Computed values

At the r2SCAN molecular dynamics level, the recoil ejection of SiF from the surface of Si(100)-(2×1), with one OH and one H on each dimer, and every OH on the same side of the row, then modified (OH replaced by F: 0.8 per nm²) (kick along the outward normal to the group SiF as a whole, which has 3 Si-Si bonds to the surface and whose Si lies 2.11 Å below the highest atom, 1.18 nm² cell at 0 K, one trajectory after a recoil of 8.701 eV) shows a magnetic moment summed over the atomic spheres of the SiF at 8.8 fs of 0.00 μB, a magnetic moment summed over the atomic spheres of the SiF at 19.3 fs of 0.00 μB, a magnetic moment summed over the atomic spheres of the SiF at 29.8 fs of 0.01 μB, a magnetic moment summed over the atomic spheres of the SiF at 44.8 fs of 0.01 μB, a magnetic moment summed over the atomic spheres of the SiF at 59.8 fs of 0.00 μB and a magnetic moment summed over the atomic spheres of the SiF at 79.3 fs of 0.00 μB.